crystal	symmetry	system	functional	remark	quadrupole coupling eQVzz/h of ¹⁷O [MHz]	net spin on the atom (in its Voronoi cell) [electrons]
corundum (Al2O3)	-	Zr_{Al}-Zr_{Al} complex, charge -1, spin 1/2, about Ci symmetry, nucleus: O with 3 Al at 1.82 to 2.11 Å and 1 Zr at 2.15 Å, 2.15 Å from the atom with the most spin, mean of 2 alike	r2SCAN on HSE06 geometries	-	2.76	0.046
HfO2	#29	point defect Ti_{Hf}, charge +2, spin 1, about C1 symmetry, nucleus: O with 2 Hf at 2.17 to 2.28 Å, 1 Ti at 2.25 Å and 1 O at 2.49 Å, with the most spin	r2SCAN on HSE06 geometries	a lower, rearranged state exists; the electron may be partly the host's own	-12.2	0.763